Computed values

Ba substituting for Si (Ba_Si) in 4H-SiC (4H polytype, quasi-cubic (k) Si site, charge -2, no free-carrier scattering, 1e20 defects/cm³, averaged over directions) was studied in PBEsol (partly with r2SCAN force constants) + T-matrix and Boltzmann transport (remark: the same calculation in r2SCAN missed its lab check on dopants that give free carriers; the defect's scattering is probably a little low; from a small supercell, whose images affect the defect strongly), where its lattice thermal conductivity at 300 K (free paths limited by boundaries to 20 nm) equals 23.0 W/(m K), its lattice thermal conductivity at 300 K (free paths limited by boundaries to 100 nm) equals 46.2 W/(m K) and its lattice thermal conductivity at 300 K (free paths limited by boundaries to 1000 nm) equals 69.6 W/(m K).